r2SCAN run on zinc-blende GaAs (space group F-43m), O on As's site next to interstitial H, net spin 1 μB at charge +1 and 0 μB at charge 0, in a metastable form at charge 0 (remark: one charge is never the lowest (negative U); it has rearranged away from the named sites; this method missed its lab check) finished: ε(+/0) − E_v = 0.28 eV, E_c − ε(+/0) = 0.68 eV
a mean-field microkinetic model on RPBE//rev-vdW-DF2 (worse than guessing on published processes) run on thermal ALD of TiSi2 on Si/Ti-terminated C54-TiSi2(131) (axes a < b < c) from TiCl4, then SiH3N(CH3)2, doses: 10 Pa for 2 s then 100 Pa for 10 s, with 5 s purges (remark: this model missed its lab check; some by-products' volatility is assumed; saturation is unsure, as dense layers rebuild the surface; etching, with solid C favoured; that may be false, as this functional puts deposition too far uphill; the amount may depend on the film's assumed reach; not yet steady; etching may be this functional's error) finished: net Si growth per cycle at 400 °C = -0.54 atoms/nm², net Ti growth per cycle at 400 °C = -0.27 atoms/nm²
HSE06 run on wurtzite AlN (space group P63mc), Mg on Al's site next to interstitial H, net spin 1 μB at charge +1 and 0 μB at charge 0 (remark: such energies were too low in their lab check) finished: E_em for electron capture at q = +1 (vertical, if radiative) = 4.69 eV, vertical optical ionization energy, hole to the valence band, initial charge state +1 = 0.90 eV
r2SCAN run on indium gallium oxide (amorphous, 1 In per 1 Ga), O atom (bonded to 3 In; 3.12 Å from the defect) at an O vacancy with one H 3.7 Å away (charge -1; as H on metal; the missing O was bonded to 1 In and 2 Ga; the metals nearest to the vacant site are In at 1.5 Å, In at 2.0 Å, In at 2.4 Å, In at 3.3 Å and Ga at 3.3 Å) (remark: not checked against measurements; a learned potential made the glass; it may ionize in a larger cell; metals trap two of the electrons, and in HSE06 such forms are almost never as stable as charge +1; without the cell's charged background, about 0.2 eV higher per unit of positive charge; with the core hole its sign may differ) finished: O 1s XPS binding energy shift (initial-state approximation) referenced to the mean of all O sites in the defect-free film = -0.49 eV, initial-state ΔBE(O 1s) vs. the same atom without the defect = -0.05 eV
ωB97M-V//ωB97X-D3(BJ) run on gaseous RuH(hfac)(CO)2, name: dicarbonyl(hexafluoroacetylacetonato)hydridoruthenium finished: C 2p character of the added electron's orbital in the geometry-optimised anion = 60 %, O 2p character of the added electron's orbital in the geometry-optimised anion = 29 %, F 2p character of the added electron's orbital in the geometry-optimised anion = 4 %, added-electron orbital character not attributable to occupied free-atom shells (geometry-optimized anion) = 4 %, rms radius of the added electron's orbital at the anion equilibrium geometry = 2.0 Å
rev-vdW-DF2 run on WF6* on Si-terminated tetragonal WSi2(112) with F* preadsorbed at 14.5 nm⁻², 1.24 nm² cell (remark: the surface itself rearranges; the layer rearranges into a lower form than its reference; may include a further rebuilding of the surface) finished: sum of net atomic Bader charges over the adsorbate = -0.01 e, change in work function due to adsorption = -0.22 eV, largest harmonic frequency of the adsorbed species = 730 1/cm
HSE06 run on arsenic triselenide (As2Se3) (space group C2/m), Ni interstitial finished: shortest Ni–As separation, defect charge +2 = 2.48 Å
ωB97M-V/SMD//B3LYP-D4 with no outer waters run on [PbBr(H2O)4]+ in water, roughly square pyramidal, singlet finished: HOMO energy = -9.398 eV, ε_LUMO (orbital may be diffuse) = 0.502 eV, continuum solvation energy = -385.1 kJ mol⁻¹, magnitude of the dipole moment with the center of mass as origin = 16.72 D